{"compound": "Pb2InTe2I", "space_group": "Cmcm", "system": "orbitals: I In Pb Te", "method": "r2SCAN+rVV10", "proportion of indium p states at the bottom of the conduction band of a free-standing single layer [%]": 11, "Pb s-orbital character of the CBM in the freestanding monolayer [%]": 0.00, "proportion of lead p states at the bottom of the conduction band of a free-standing single layer [%]": 70, "Te s-orbital character of the CBM in the freestanding monolayer [%]": 6, "proportion of tellurium p states at the bottom of the conduction band of a free-standing single layer [%]": 2}